First-principles data

Calculations on Ba5In (space group P4/mmm) with PBEsol yield an average DOS within approximately ±0.2 eV of the Fermi level of 1.498 states/eV per atom, a G_Hill of 6.91 GPa, an E_VRH of 16.96 GPa, an elastic modulus C11 of 24.24 GPa, an elastic modulus C12 of 2.91 GPa and an elastic modulus C13 of 7.46 GPa.

Calculations on intermetallic In₂Bi (space group No. 194) with PBEsol (remark: without LO-TO splitting) yield a highest-frequency Γ mode without LO–TO splitting of 104 cm-1.

Calculations on Ag₂GaBSe₄ (space group No. 82) with r2SCAN-L (remark: doubtful) yield a reciprocal of the direction-averaged inverse hole effective mass of 0.757 m₀.

With LDA, we obtain for intermetallic Mg₂CdSc₆In₃ (space group No. 12) a cell volume per atom of 20.9 Å³/atom.

Calculations on CsCl-type LuZn with LDA+SOC yield an average DOS within approximately ±0.2 eV of the Fermi level of 0.943 states/eV per atom and a mean Fermi speed of 3.349 10⁵ m/s.

With SCAN+rVV10, we obtain for Pb₃SiO₈ (space group No. 65) (on the lattice of Sn3SiO8) a calculated bandgap energy of 0.54 eV.

With r2SCAN+SOC, we obtain for TaWSi₂As₂ (space group No. 99) a cell volume per atom of 15.7 Å³/atom.

With PET-MAD-S 1.6 (machine-learned potential), we obtain for intermetallic CuPtAg₄ (space group No. 12) a G_Hill of 43.14 GPa, an E_VRH of 115.1 GPa, a Poisson's ratio (Hill) of 0.334, a speed of sound (longitudinal, polycrystalline) of 3.817 km/s, an aggregate shear-wave velocity VS of 1.904 km/s and a Debye temperature from elastic constants of 252.2 K.

Calculations on Cu₃In₂GaO₆ (copper indium gallium oxide) (space group No. 12) with r2SCAN+rVV10 (remark: doubtful: it includes the strain energy of another functional's geometry) yield an enthalpy of formation of -1.41 eV per atom.

With AM05, we obtain for PdNi2AgSn2 (space group Cmmm) a cell volume per atom of 17.5 Å³/atom.

With HSE06, we obtain for ScGa₂AlN₄ (scandium gallium aluminum nitride) (space group No. 65) (+1% biaxial strain in the (010) plane) a cell volume per atom of 9.7 Å³/atom.

Experiment gives unstrained Bi2Se3 (phase not stated) an electronic permittivity of 29 (in the basal plane, 15 K, infrared reflectance). Calculations on Bi₂Se₃ (bismuth selenide) (space group No. 167) (on the lattice of Bi2S3) with PBEsol (remark: doubtful) yield a direction-averaged optical dielectric constant of 19.50 and a polarization-averaged long-wavelength refractive index of 4.416.

With PBEsol, we obtain for Pb₂MgS₃ (lead magnesium sulfide) (space group No. 164) (on the lattice of Pb2CdS3) a calculated bandgap energy of 0.53 eV.

Calculations on Sr2ZrTiO6 (space group C2/m) with HSE06 yield a calculated bandgap energy of 4.18 eV.

With LAK, we obtain for intermetallic Mn₂Bi (space group No. 129) (remark: not the ground state) an average DOS within approximately ±0.2 eV of the Fermi level of 0.729 states/eV per atom, a spin polarization around the Fermi energy of -49.45 % and a maximum local spin moment of 4.065 μB.

Calculations on SnSiGe2 (space group P3m1) with LDA yield a min. optical phonon freq. at Γ (imag. as negative) of 35.97 cm-1.